Simulation summary

Bi$_{4}$P$_{2}$Se$_{3}$ [P-3m1, #164] by r2SCAN+D3(BJ) → formation energy -0.20 eV per atom
ordered ZnTe$_{0.25}$Se$_{0.75}$ [Pm-3m, #221] by DFT-r2SCAN → density of states within about 0.2 eV of the Fermi level 0.332 states/eV per atom
Hf$_{6}$In$_{3}$MoNb$_{2}$ [Cmmm, #65] by PET-OMat-S (machine-learned potential) (remark: without LO-TO splitting) → highest zone-center phonon 183 cm⁻¹
AuPd$_{2}$V [P4/mmm, #123], uniaxially strained by -1.5% along [100] by DFT-HSE06 → density of states within about 0.2 eV of the Fermi level 0.687 states/eV per atom, mean Fermi velocity 4.824 10⁵ m/s, uniaxial stress, positive in tension -0.645 GPa
BIn$_{2}$Sb$_{3}$ [P3m1, #156] by SG4 → elastic constant C44 19.83 GPa, Poisson's ratio (Hill average) 0.336, Vickers hardness (empirical estimate) 2.840 GPa, longitudinal speed of sound in a polycrystal 3.606 km/s, transverse speed of sound in a polycrystal 1.791 km/s, elastic Debye temperature 195.7 K
Al$_{3}$PSb$_{2}$ [P3m1, #156] by DFT-HSE06 → formation energy -0.35 eV per atom
F$_{6}$InNaSi [P312, #149] by r2SCAN0+SOC → calculated smallest direct gap 6.311 eV
LiMgNaSe$_{2}$ [I-4m2, #119] by TM → electron effective mass 0.22 electron masses
Cr$_{3}$Nb [Immm, #71] by DFT-PBEsol → lowest optical phonon at the zone centre (negative if imaginary) 199.5 cm⁻¹
MgHg6Se5Te2 [R3m] by r2SCANh+SOC (remark: doubtful: the gap is so narrow that the bands may be crossed or inverted) → calculated band gap 0.12 eV
As$_{2}$In$_{3}$ [R-3m, #166] by DFT-PBEsol → formation energy -0.08 eV per atom
LiYSe2 [R-3m] by PET-OMAD-S (machine-learned potential) → mean lattice thermal conductivity at 300 K 2.344 W/(m K), lattice thermal conductivity across the c axis at 300 K 2.883 W/(m K), lattice thermal conductivity along the c axis at 300 K 1.264 W/(m K), mean lattice thermal conductivity at 300 K with a single isotope of each element 2.371 W/(m K)